First-principles data

| Compound | Symmetry | Case | Functional | Remark | Surface energy [J/m²] | experiment |
|---|---|---|---|---|---|---|
| Nb3CN2 | Immm | (010) surface, 8.8 Å film | PET-OMAD-S (machine-learned potential) | - | 1.32 | - |
| (100) YNi₂Si₂ surface | #139 | 7.9 Å thick film | LDA (VWN) | doubtful: it includes the strain energy of another functional's geometry | 2.11 | - |
| (112̄0) CdHgTe₂ surface | #160 | 4.6 Å thick film | DFT-PBEsol | - | 0.19 | - |
| (112̄0) InGa₂PAs₂ surface | #156 | 8.1 Å thick film | DFT-PBEsol | - | 0.58 | - |
| (001) MgO surface | - | 12.6 Å thick film | WC | doubtful: it includes the strain energy of another functional's geometry | 0.98 | surface energy 1.2 J/m² (rock-salt, (001) face) |
| (111) NaTh₃ surface | #221 | 14.3 Å thick film | DFT-PBEsol | - | 0.93 | - |
| (100) PbFCl-type BaFI surface | - | 6.9 Å thick film | RPBE | doubtful: it includes the strain energy of another functional's geometry | 0.20 | - |
| Al | Fm-3m | (110) surface, 5.7 Å film | EAM (force field) | - | 1.04 | Al (fcc, Fm-3m): mean surface energy 1.169 J/m² (polycrystal, ultrasonic measurement) |
| MnFeNi2 | I-4m2 | (100) surface, 7.1 Å film | DFT-PBE | - | 2.07 | - |
| (112̄0) WC-type ZrTe surface | - | 11.4 Å thick film | DFT-PBEsol | doubtful: it includes the strain energy of another functional's geometry | 1.25 | - |
| (101̄0) Na₂AgSn surface | #194 | 4.2 Å thick film | WC | doubtful: it includes the strain energy of another functional's geometry | 0.57 | - |
| (001) Cu surface | - | 3.6 Å thick film | r2SCAN+rVV10 | - | 2.01 | Cu (Fm-3m): mean surface energy 1.7 J/m² (solid-vapor) |
| Si2N2O | Cmc21 | (010) surface, 11.0 Å film | SevenNet-l3i5 (machine-learned potential) | - | 2.08 | - |
| (110) VAu₄ surface | #87 | 9.1 Å thick film | PET-OMat-S (machine-learned potential) | - | 1.07 | - |
| MoCo3 | Pm-3m | (111) surface, 8.2 Å film | DFT-PBEsol | - | 2.89 | - |
| (112̄0) WP surface | #187 | 8.0 Å thick film | revPBE | doubtful: it includes the strain energy of another functional's geometry | 2.30 | - |